Simulation summary

With hybrid DFT (HSE06), we obtain for BaYAuTe3 in P2_1/m a calculated energy gap of 0.90 eV.
Calculations on NaZnScCl6 in P-31c with r2SCAN+rVV10 yield a calculated energy gap of 4.19 eV.